Computed values

Within r2SCAN+rVV10, Mg_Se point defect in suspended monolayer 2H-WSe2 (remark: not checked against measurements) is found to have a neutral formation energy from hcp Mg and solid Se of 3.22 eV.